First-principles data

crystal	case	theory	remark	O K-edge XANES onset shift (same atom, with defect minus without) [eV]	shift in the center of gravity of the O K-edge absorption relative to the same atom without the defect [eV]
amorphous In-Ga-Zn-O (In:Ga:Zn = 3:2:1)	O atom (of a hydroxyl; neighbours In at 2.26 Å (which has 6 O), In at 2.28 Å (7 O), In at 2.39 Å (6 O), In at 2.54 Å (6 O); H at 0.981 Å; 0.98 Å from the defect) at interstitial H (charge +1; as a hydroxyl; nearest metals In at 2.6 Å, In at 2.7 Å, In at 2.7 Å, Ga at 2.8 Å and In at 3.0 Å)	LAK with a full core hole on r2SCAN geometries	such values missed their lab check; a learned potential made the glass	2.16	1.02
amorphous In-Ga-O with In:Ga = 1:1	O atom (of a hydroxyl; neighbours Ga at 1.89 Å (which has 4 O), In at 2.16 Å (5 O), In at 2.61 Å (6 O); H at 1.040 Å; 1.04 Å from the defect) at interstitial H (charge +1; as a hydroxyl; nearest metals Ga at 2.4 Å, Ga at 2.7 Å, In at 2.8 Å, In at 2.8 Å and In at 2.8 Å)	LAK with a full core hole on r2SCAN geometries	such values missed their lab check; a learned potential made the glass	1.76	1.27
amorphous In-Zn-O with In:Zn = 2:1	O atom (neighbours In at 2.03 Å (which has 4 O), In at 2.05 Å (4 O), In at 2.17 Å (6 O); 2.59 Å from the defect) at an O vacancy (charge +2; the missing O was bonded to 4 In; nearest metals In at 2.4 Å, In at 2.5 Å, In at 2.5 Å, In at 2.7 Å and Zn at 3.5 Å)	r2SCAN with a full core hole	such values missed their lab check; a learned potential made the glass	-0.29	-0.11
amorphous In-Ga-O with In:Ga = 1:2	O atom (of a hydroxyl; neighbours In at 2.13 Å (which has 6 O), In at 2.19 Å (5 O), In at 2.30 Å (6 O); H at 1.000 Å; 1.0 Å from the defect) at interstitial H (charge +1; as a hydroxyl; nearest metals Ga at 2.5 Å, In at 2.6 Å, In at 2.6 Å, In at 2.9 Å and In at 2.9 Å)	LAK with a full core hole on r2SCAN geometries	such values missed their lab check; a learned potential made the glass; includes a lasting rearrangement of the glass	1.83	1.39
amorphous In-Ga-Zn-O (In:Ga:Zn = 1:4:1)	O atom (neighbours Ga at 1.77 Å (which has 4 O), Zn at 1.89 Å (3 O), Zn at 1.97 Å (4 O); 2.94 Å from the defect) at an O vacancy (charge +2; the missing O was bonded to 3 Ga; nearest metals Ga at 2.3 Å, Ga at 2.3 Å, Ga at 2.9 Å, Zn at 3.0 Å and Ga at 3.0 Å)	r2SCAN with half a core hole	such values missed their lab check; a learned potential made the glass; includes a lasting rearrangement of the glass	-0.23	0.23
amorphous In-Ga-O with In:Ga = 2:1	O atom (neighbours Ga at 1.84 Å (which has 4 O), Ga at 2.05 Å (5 O), In at 2.21 Å (6 O), In at 2.43 Å (6 O); 2.68 Å from the defect) at an O vacancy (charge 0; the missing O was bonded to 1 In and 2 Ga; nearest metals Ga at 1.5 Å, In at 2.1 Å, Ga at 2.1 Å, In at 3.0 Å and In at 3.5 Å)	r2SCAN with a full core hole	such values missed their lab check; a learned potential made the glass	-0.16	0.02
amorphous Ga-Zn-O with Ga:Zn = 1:1	O atom (neighbours Ga at 1.84 Å (which has 4 O), Ga at 1.86 Å (4 O), Ga at 1.94 Å (3 O); 3.18 Å from the defect) at an O vacancy (charge 0; the missing O was bonded to 2 Ga and 1 Zn; nearest metals Zn at 1.6 Å, Ga at 1.6 Å, Ga at 2.7 Å, Zn at 3.7 Å and Ga at 3.7 Å)	LAK with a full core hole on r2SCAN geometries	such values missed their lab check; a learned potential made the glass	-0.40	0.02
amorphous In-Ga-Zn-O (In:Ga:Zn = 4:1:1)	O atom (of a hydroxyl; neighbours Ga at 2.12 Å (which has 5 O), In at 2.19 Å (6 O), In at 2.29 Å (6 O); H at 0.986 Å; 0.99 Å from the defect) at interstitial H (charge +1; as a hydroxyl; nearest metals Ga at 2.7 Å, Ga at 2.7 Å, In at 2.8 Å, In at 2.8 Å and In at 3.0 Å)	r2SCAN with a full core hole	such values missed their lab check; a learned potential made the glass	1.57	1.17
amorphous In-Ga-O with In:Ga = 1:5	O atom (of a hydroxyl; neighbours Ga at 1.85 Å (which has 4 O), In at 2.12 Å (6 O); H at 1.019 Å; 1.02 Å from the defect) at interstitial H (charge +1; as a hydroxyl; nearest metals Ga at 2.4 Å, Ga at 2.5 Å, In at 2.5 Å, Ga at 2.7 Å and Ga at 3.3 Å)	r2SCAN with half a core hole	such values missed their lab check; a learned potential made the glass	1.40	1.65
amorphous InGaZnO4 generated with a cooling rate of 270 K/ps	O atom (of a hydroxyl; neighbours In at 2.16 Å (which has 6 O), In at 2.25 Å (6 O), Zn at 2.26 Å (5 O), Zn at 2.45 Å (5 O); H at 0.969 Å; 0.97 Å from the defect) at interstitial H (charge +1; as a hydroxyl; nearest metals In at 2.5 Å, Zn at 2.5 Å, Zn at 2.7 Å, Zn at 2.7 Å and In at 2.7 Å)	r2SCAN with half a core hole	such values missed their lab check; a learned potential made the glass	2.41	1.38
amorphous Ga-Zn-O with Ga:Zn = 5:1	O atom (of a hydroxyl; neighbours Ga at 1.89 Å (which has 5 O), Ga at 1.90 Å (5 O); H at 1.004 Å; 1.0 Å from the defect) at interstitial H (charge +1; as a hydroxyl; nearest metals Zn at 2.4 Å, Ga at 2.6 Å, Ga at 2.6 Å, Zn at 2.8 Å and Zn at 2.8 Å)	r2SCAN with a full core hole	such values missed their lab check; a learned potential made the glass	1.71	1.15
amorphous In-Ga-Zn-O (In:Ga:Zn = 1:1:4)	O atom (neighbours Zn at 1.92 Å (which has 4 O), Zn at 2.04 Å (4 O), Ga at 2.08 Å (4 O), In at 2.12 Å (5 O); 2.49 Å from the defect) at an O vacancy (charge 0; the missing O was bonded to 2 Ga and 2 Zn; nearest metals Ga at 1.5 Å, Ga at 1.6 Å, Zn at 2.5 Å, Zn at 2.8 Å and Zn at 3.3 Å)	LAK with a full core hole on r2SCAN geometries	such values missed their lab check; a learned potential made the glass; includes a lasting rearrangement of the glass	-0.28	-0.11